low-density amorphous InGaZnO4 (4.75 g/cm³), O atom (neighbours Zn at 1.91 Å (which has 4 O), In at 2.07 Å (4 O), In at 2.20 Å (5 O); 2.87 Å from the defect) at an O vacancy (charge 0; the missing O was bonded to 3 In; nearest metals In at 1.8 Å, In at 1.9 Å, In at 2.3 Å, Ga at 3.2 Å and Zn at 3.6 Å) by LAK with a full core hole on r2SCAN geometries (remark: such values missed their lab check; a learned potential made the glass) => shift of the onset of the O K-edge absorption (relative to the same atom without the defect) -0.65 eV, shift of the centroid of the O K-edge absorption (relative to the same atom without the defect) 0.01 eV
amorphous In-Ga-Zn oxide (In:Ga:Zn = 2:3:1), O atom (neighbours Zn at 1.91 Å (which has 4 O), In at 2.09 Å (5 O), In at 2.11 Å (5 O); 2.46 Å from the defect) at an O vacancy (charge 0; the missing O was bonded to 2 In and 1 Ga; nearest metals Ga at 1.5 Å, In at 1.7 Å, In at 2.5 Å, Ga at 2.8 Å and Zn at 3.1 Å) by LAK with a full core hole on r2SCAN geometries (remark: such values missed their lab check; a learned potential made the glass) => shift of the onset of the O K-edge absorption (relative to the same atom without the defect) 0.09 eV, shift of the centroid of the O K-edge absorption (relative to the same atom without the defect) -0.19 eV
amorphous Ga-Zn oxide (Ga:Zn = 1:2), O atom (neighbours Ga at 1.87 Å (which has 4 O), Zn at 1.90 Å (4 O), Zn at 2.03 Å (4 O); 3.64 Å from the defect) at an O vacancy (charge 0; the missing O was bonded to 1 Ga and 2 Zn; nearest metals Zn at 1.3 Å, Ga at 1.6 Å, Zn at 2.2 Å, Zn at 3.4 Å and Ga at 3.4 Å) by r2SCAN with half a core hole (remark: such values missed their lab check; a learned potential made the glass) => shift of the onset of the O K-edge absorption (relative to the same atom without the defect) -0.38 eV, shift of the centroid of the O K-edge absorption (relative to the same atom without the defect) 0.16 eV
amorphous oxide of Ga and Zn in the atomic ratio 1:5, O atom (neighbours Zn at 1.80 Å (which has 3 O), Ga at 1.91 Å (4 O), Zn at 2.08 Å (4 O); 2.21 Å from the defect) at an O vacancy (charge +2; the missing O was bonded to 1 Ga and 3 Zn; nearest metals Ga at 2.0 Å, Zn at 2.1 Å, Zn at 2.6 Å, Zn at 2.7 Å and Ga at 3.2 Å) by r2SCAN with a full core hole (remark: such values missed their lab check; a learned potential made the glass) => shift of the onset of the O K-edge absorption (relative to the same atom without the defect) -0.30 eV, shift of the centroid of the O K-edge absorption (relative to the same atom without the defect) 0.19 eV
amorphous In-Ga-Zn oxide (In:Ga:Zn = 5:1:6), O atom (neighbours Zn at 2.01 Å (which has 4 O), In at 2.09 Å (4 O), In at 2.24 Å (5 O), In at 2.28 Å (6 O); 2.61 Å from the defect) at an O vacancy (charge 0; the missing O was bonded to 3 In and 1 Zn; nearest metals Zn at 1.6 Å, In at 2.1 Å, In at 2.3 Å, In at 2.8 Å and In at 2.9 Å) by r2SCAN with half a core hole (remark: such values missed their lab check; a learned potential made the glass) => shift of the onset of the O K-edge absorption (relative to the same atom without the defect) -0.48 eV, shift of the centroid of the O K-edge absorption (relative to the same atom without the defect) -0.33 eV